DFT results

- monoclinic Sn₅TeSe₅ in C2/m: r2SCAN+rVV10 volume per atom 28.1 Å3/atom